{"compound": "SnSi2CGe2", "space_group": "Imm2", "method": "PET-OMAD-S (machine-learned potential)", "remark": "without LO-TO splitting", "ω_max(Γ) [1/cm]": 766}
{"compound": "(0001) ordered Sn0.5Ge0.5 surface", "space_group": "R-3m", "system": "21.2 Å thick hydrogen-passivated film", "method": "PW91", "remark": "doubtful: it includes the strain energy of another functional's geometry", "surface formation energy with respect to the bulk and H2 molecules [J m⁻²]": 0.428}
{"compound": "Co", "space_group": "Fm-3m", "system": "(111) surface, 15.9 Å film", "method": "EAM (force field)", "surface energy [J m⁻²]": 2.33, "measured": "Co (Fm-3m): mean surface energy 1.95 J/m² (solid-vapour, near melting point)"}
{"compound": "(11-20) ordered ZnSe0.5Te0.5 surface", "space_group": "P3m1", "system": "t_film = 6.2 Å", "method": "DFT-PBEsol", "E_vac − E_CBM [eV]": 3.53}
{"compound": "FeCoNi2", "space_group": "Pmm2", "method": "DFT-PBE", "lowest optical phonon frequency at Γ (imaginary shown as negative) [1/cm]": 122.3}
{"compound": "MoSiC2", "space_group": "P3m1", "system": "(11-20) surface, 7.7 Å film", "method": "DFT-PBEsol", "vacuum work function [eV]": 4.65}
{"compound": "InB3N2P2", "space_group": "Cm", "method": "DFT-PBEsol", "D_calc [g/cm3]": 3.790, "nearest-neighbor distance averaged over all atoms [Å]": 1.685, "a [Å]": 14.63, "unit-cell edge length b [Å]": 2.801, "unit-cell edge length c [Å]": 10.21, "conventional unit cell angle β [deg]": 96.32}
{"compound": "ordered Ge0.5SiSn0.5C", "space_group": "I-4m2", "method": "DFT-r2SCAN", "E_form [eV per atom]": 0.42}